Simulation summary

[HSE06] 2Sn–vacancy complex in polar HfO2 (four-coordinated vacancy site, Δμ(O) = −3.9 eV): thermal ionization energy of the first trapped electron = 2.89 eV, optical depth of the first trapped electron = 4.42 eV, effective U = -0.409 eV